formula & system & method & remark & spin-only total magnetic moment of the supercell, charge state 0 [Bohr magnetons] \\
\hline
regular Si atom (as a self-trapping site) near the interface of SiO2 on the polar faces of 4H-SiC (model 3) & 2.6 Å deep in a-SiO$_{2}$ on Si-face 4H-SiC (0001), interface 1, 4 O neighbours & HSE & one site in one model & 0.00 \\